Simulation summary

compound & case & functional & remark & result \\
\hline
a-Si$_{3}$N$_{4}$ slab terminated by NH$_{2}$ (4.3 nm⁻²) and NH (4.3 nm⁻²) & reaction [C4H7O2]* + MoCl5 → Cl* + [C4H7O2]MoCl4 at a full inhibitor layer of butanoic acid (bound by nPrCOOH + NH2* → C4H7O2* + NH3; 4.3 per nm²), less one molecule per cell,, 10 Pa gas pressure, 1.16 nm² cell & transition-state theory on r2SCAN+rVV10 & not checked against measurements; an unconfirmed saddle; its edge-sharing tetrahedra may be unusually reactive; one patch of a glass that a learned potential made; the slab has a lower form; with estimated vibrations & log10 of the prefactor of the reaction from the adsorbed state in s⁻¹ at 400 °C 13.2; log10 of the rate constant from the adsorbed state in s⁻¹ at 400 °C -3.3 \\
bare W(110) & reaction WCl5 → WCl4* + Cl* at a full inhibitor layer of aniline (bound by aniline → C6H6N* + ½ H2; 2.0 per nm²), less one molecule per cell,, 1.48 nm² cell, gas at 10 Pa & transition-state theory on r2SCAN+rVV10 & not checked against measurements; with estimated vibrations & log10 of the prefactor of the reaction from the adsorbed state in s⁻¹ at 400 °C 13.2; log10 of the rate constant from the adsorbed state in s⁻¹ at 400 °C 10.9 \\
non-crystalline HfO$_{2}$ with 6.7 surface OH groups per square nanometer & reaction AlMe2(OiPr) → AlMe(OiPr)* + Me* (AlMe2(OiPr) = isopropoxodimethylaluminium), 10 Pa gas pressure, 1.19 nm² cell & transition-state theory on r2SCAN+rVV10 & this method missed its lab check on sticking probabilities; includes a rearrangement of the surface; one patch of a glass that a learned potential made; with estimated vibrations & log10 of the prefactor of the reaction from the adsorbed state in s⁻¹ at 250 °C 12.8; log10 of the rate constant from the adsorbed state in s⁻¹ at 250 °C 6.0 \\
clean Ru(0001) & reaction [C4H7O2]* + Ru(EtCp)2 → EtCp* + [C4H7O2]Ru(EtCp)* (Ru(EtCp)2 = bis(ethylcyclopentadienyl)ruthenium) at a full inhibitor layer of butanoic acid (bound by nPrCOOH → C4H7O2* + ½ H2; 6.3 per nm²), 10 Pa gas pressure, 1.57 nm² cell & transition-state theory on r2SCAN+rVV10 & not checked against measurements; a structure isn't fully relaxed; a surface atom is drawn up, over an unknown barrier; from a constrained structure, not a true saddle; with estimated vibrations & log10 of the prefactor of the reaction from the adsorbed state in s⁻¹ at 250 °C 12.8; log10 of the rate constant from the adsorbed state in s⁻¹ at 250 °C -94.7 \\
methylated amorphous SiO$_{2}$ with 2.8 Si-CH$_{3}$/nm² and 1.4 OH/nm² (model of SiOCH) & reaction O-[C4H12NSi]* + Hf(NMe2)4 → O-Hf(NMe2)3* + [C4H12NSi]NMe2 (Hf(NMe2)4 = tetrakis(dimethylamido)hafnium) at a full inhibitor layer of bis(dimethylamino)dimethylsilane (bound by SiMe2(NMe2)2 + H* → SiC4H12N* + C2H7N; 0.7 per nm²), 10 Pa gas pressure, 1.45 nm² cell & transition-state theory on r2SCAN+rVV10 & not checked against measurements; one patch of a glass that a learned potential made; the slab may have a lower form; with estimated vibrations & log10 of the prefactor of the reaction from the adsorbed state in s⁻¹ at 250 °C 9.9; log10 of the rate constant from the adsorbed state in s⁻¹ at 250 °C -10.1 \\
clean Mo(110) & reaction [C6H17N2Si]* + Mo(MeCp)(CO)2(NO) → [C6H17N2Si]Mo(MeCp)(CO)(NO)* + CO (Mo(MeCp)(CO)2(NO) = dicarbonyl(methylcyclopentadienyl)(nitrosyl)molybdenum) at a full inhibitor layer of bis(dimethylamino)dimethylsilane (bound by SiMe2(NMe2)2 → SiC6H17N2* + ½ H2; 2.0 per nm²), 10 Pa gas pressure, 1.54 nm² cell & transition-state theory on r2SCAN+rVV10 & not checked against measurements; an unconfirmed saddle; with estimated vibrations & log10 of the prefactor of the reaction from the adsorbed state in s⁻¹ at 250 °C 9.3; log10 of the rate constant from the adsorbed state in s⁻¹ at 250 °C -12.4 \\
bare TiN(100) & reaction RuCp2 → C10H9Ru* + H* (by C-H scission, with the H going to the surface's N; RuCp2 = bis(cyclopentadienyl)ruthenium) at a full inhibitor layer of bis(dimethylamino)dimethylsilane (bound by SiMe2(NMe2)2 → SiC4H12N* + C2H6N*; 1.1 per nm²), less one molecule per cell,, 1.78 nm² cell, gas at 10 Pa & transition-state theory on r2SCAN+rVV10 & not checked against measurements; with estimated vibrations & log10 of the prefactor of the reaction from the adsorbed state in s⁻¹ at 250 °C 12.8; log10 of the rate constant from the adsorbed state in s⁻¹ at 250 °C 5.1 \\
clean Cu(111) & reaction [C5H9O2]* + HfCp(NMe2)3 → NMe2* + [C5H9O2]Hf(C5H5)(NMe2)2* (HfCp(NMe2)3 = (cyclopentadienyl)tris(dimethylamido)hafnium) at a full inhibitor layer of pivalic acid (bound by tBuCOOH → C5H9O2* + ½ H2; 3.4 per nm²), 10 Pa gas pressure, 1.48 nm² cell & transition-state theory on r2SCAN+rVV10 & not checked against measurements; a higher saddle may lie on the way; a surface atom is drawn up, over an unknown barrier; an unconfirmed saddle; with estimated vibrations & log10 of the prefactor of the reaction from the adsorbed state in s⁻¹ at 250 °C 12.7; log10 of the rate constant from the adsorbed state in s⁻¹ at 250 °C -8.9 \\
clean Co(0001) & reaction MoOCl4 → MoCl4* + O*, 10 Pa gas pressure, 0.84 nm² cell & transition-state theory on r2SCAN+rVV10 & this method missed its lab check on sticking probabilities; other bonds change too; the adsorbed molecule has a nearly broken bond; the path was followed in a higher electronic state; with estimated vibrations & log10 of the prefactor of the reaction from the adsorbed state in s⁻¹ at 250 °C 12.5; log10 of the rate constant from the adsorbed state in s⁻¹ at 250 °C 3.7 \\
non-crystalline Al$_{2}$O$_{3}$ with 7.2 surface OH groups per square nanometer & reaction O-H* + Mo(NtBu)2(NMe2)2 → O-Mo(NtBu)2(NMe2)* + HNMe2 (Mo(NtBu)2(NMe2)2 = bis(tert-butylimido)bis(dimethylamido)molybdenum) at a full inhibitor layer of ethanol (bound by EtOH + OH* → C2H5O* + H2O; 5.4 per nm²), 10 Pa gas pressure, 1.11 nm² cell & transition-state theory on r2SCAN+rVV10 & not checked against measurements; a surface atom is drawn up, over an unknown barrier; an unconfirmed saddle; crowded by its periodic images; one patch of a glass that a learned potential made; the slab has a lower form; with estimated vibrations & log10 of the prefactor of the reaction from the adsorbed state in s⁻¹ at 250 °C 10.2; log10 of the rate constant from the adsorbed state in s⁻¹ at 250 °C -15.6 \\